DFT results

Fe6Ta4O19 [P-31m] | HSE06 | volume per atom 14.8 Å3/atom